Simulation summary

crystal  symmetry  system  method  remark  result
BaSrRhO3  C2/m  -  GGA-PBEsol  -  average DOS within approximately ±0.4 eV of the Fermi level 0.389 states/eV per atom; Hill shear modulus 58.55 GPa; E_Hill 149.6 GPa; Hill-averaged Poisson ratio 0.278; polycrystalline longitudinal elastic wave velocity v_l 5.353 km s⁻¹; transverse sound velocity v_t of the polycrystalline aggregate 2.969 km s⁻¹
corundum-type Ti2O3  -  -  r2SCAN+rVV10  -  average DOS within approximately ±0.4 eV of the Fermi level 0.533 states/eV per atom
Hf1 Pd1 Sn1  P63mc  substitutional Mo on the Hf site, 1-in-12 replacement  rMS-RPBEl  -  average DOS within approximately ±0.4 eV of the Fermi level 0.317 states/eV per atom
Mn1 P3 Pt7 Sr2  F222  -  r²SCAN  -  average DOS within approximately ±0.4 eV of the Fermi level 0.366 states/eV per atom; degree of spin polarisation around E_F 8.25 %; maximum site-projected spin moment 4.363 μ_B
Ca2AgAl7  C222  Cd substituting for Al (site 4 of 5), 1 in 21  GGA-PBEsol  -  average DOS within approximately ±0.4 eV of the Fermi level 0.290 states/eV per atom
Sc3InZn2N2  Amm2  -  r²SCAN  -  average DOS within approximately ±0.4 eV of the Fermi level 0.452 states/eV per atom
full-Heusler MnCo2Sn  -  substitutional Ga on the Co site, Ga doping level: 25%  HSE06  -  average DOS within approximately ±0.4 eV of the Fermi level 0.240 states/eV per atom; degree of spin polarisation around E_F -9.43 %; total spin moment per cell 12.36 μ_B; maximum site-projected spin moment 4.040 μ_B
ordered TaAs0.4P0.6  P-6m2  neutral P vacancy defect (site 2 of 2), periodic cell with 30 atoms  r²SCAN  -  average DOS within approximately ±0.4 eV of the Fermi level 0.288 states/eV per atom
C2 N5 Zr7  P-1  substitutional S on the N site (site 1 of 3), 1-in-10 replacement  r2SCAN+D3(BJ)  -  average DOS within approximately ±0.4 eV of the Fermi level 0.295 states/eV per atom
Pd7 Y1  Fm-3m  substitutional Ta on the Y site, 1-in-4 replacement  r²SCAN  doubtful  average DOS within approximately ±0.4 eV of the Fermi level 0.960 states/eV per atom
Ga2 Ge1 Si1 Sr3  C2  substitutional Sb on the Ge site, 1-in-5 replacement  BEEF-vdW  -  average DOS within approximately ±0.4 eV of the Fermi level 0.336 states/eV per atom
Cu5 Sc1  P6/mmm  substitutional Ag on the Cu site (6-fold site), 1-in-30 replacement  GGA-PBEsol  -  average DOS within approximately ±0.4 eV of the Fermi level 0.578 states/eV per atom
S1 Sn1 Te1  R3m  -  GGA-PBEsol  -  average DOS within approximately ±0.4 eV of the Fermi level 0.371 states/eV per atom
Pd4 W1  R-3m  -  GGA-PBEsol  -  average DOS within approximately ±0.4 eV of the Fermi level 1.111 states/eV per atom
Hf5 N7 Zr2  I4/mmm  substitutional C on the N site (site 2 of 4), C doping level: 14.3%  r2SCAN+SOC  -  average DOS within approximately ±0.4 eV of the Fermi level 0.273 states/eV per atom
ordered LaGa0.5Al2.5  Amm2  substitutional Si on the Ga site, 1-in-4 replacement  GGA-PBEsol  -  average DOS within approximately ±0.4 eV of the Fermi level 0.335 states/eV per atom
Cu2 Ge1 P2 Si1 Zr2  P-4m2  neutral Zr interstitial, periodic cell with 32 atoms  r²SCAN  -  average DOS within approximately ±0.4 eV of the Fermi level 0.264 states/eV per atom
Mo2 Se8 Ti1 W1  Imm2  neutral Se vacancy defect (site 4 of 4), periodic cell with 24 atoms  rVV10  -  average DOS within approximately ±0.4 eV of the Fermi level 0.240 states/eV per atom
Nb1 O8 Ta1 Ti2  Cm  substitutional N on the O site (site 1 of 8), 1-in-32 replacement  HSE06  doubtful: the run may have ended in a false, metastable or unconverged electronic or spin state  average DOS within approximately ±0.4 eV of the Fermi level 0.153 states/eV per atom
As2 Ga1 In3 N2  Amm2  substitutional Cd on the Ga site, 1-in-4 replacement  r²SCAN  -  average DOS within approximately ±0.4 eV of the Fermi level 0.181 states/eV per atom
Ti2Ni3  C2/m  -  GGA-PBEsol  -  average DOS within approximately ±0.4 eV of the Fermi level 0.886 states/eV per atom
Ca2 Ga3 Pd4 Sb1  P-4m2  neutral Ca antisite on the Pd site (site 1 of 3), periodic cell with 30 atoms  HSE06  -  average DOS within approximately ±0.4 eV of the Fermi level 0.349 states/eV per atom
Ni4 Si1  I4/m  -  WC  -  average DOS within approximately ±0.4 eV of the Fermi level 1.169 states/eV per atom
TaSn2PtSe8  P3m1  -  r2SCAN+rVV10  -  average DOS within approximately ±0.4 eV of the Fermi level 0.193 states/eV per atom
Ni1 Pd3 Pt4  C2/m  -  BEEF-vdW  -  average DOS within approximately ±0.4 eV of the Fermi level 1.510 states/eV per atom; degree of spin polarisation around E_F -21.64 %; maximum site-projected spin moment 0.846 μ_B
Nb1 O6 Ra2 V1  Fm-3m  neutral Ra vacancy defect, periodic cell with 30 atoms  r2SCAN-L  not the ground state  average DOS within approximately ±0.4 eV of the Fermi level 0.233 states/eV per atom; degree of spin polarisation around E_F 96.92 %; total spin moment per cell 4 μ_B; maximum site-projected spin moment 1.352 μ_B
Al3 Cu2 Ir2 Ni1  Cmm2  neutral Cu vacancy defect, periodic cell with 32 atoms  r²SCAN  -  average DOS within approximately ±0.4 eV of the Fermi level 0.483 states/eV per atom
Ga1 Ni6 Ta1  P4/mmm  substitutional Nb on the Ta site, 1-in-4 replacement  mBEEF  doubtful: the average over energy may be far from the value at the Fermi level itself, and can even change the other way  average DOS within approximately ±0.4 eV of the Fermi level 0.442 states/eV per atom
La6 Pt1 S2 Se3  P-1  -  r2SCAN+SOC  -  average DOS within approximately ±0.4 eV of the Fermi level 0.571 states/eV per atom
Ga3 V5  I-4m2  neutral Ga vacancy defect (next to 2 Ga and 10 V), periodic cell with 32 atoms  r2SCAN+D3(BJ)  -  average DOS within approximately ±0.4 eV of the Fermi level 0.726 states/eV per atom
Al17 Nb1 Pt12  P-31m  -  BLYP  -  average DOS within approximately ±0.4 eV of the Fermi level 0.284 states/eV per atom
C3 N4 Ti8  C2/m  neutral N vacancy defect (site 2 of 3), periodic cell with 30 atoms  r2SCAN+D3(BJ)-ATM  -  average DOS within approximately ±0.4 eV of the Fermi level 0.475 states/eV per atom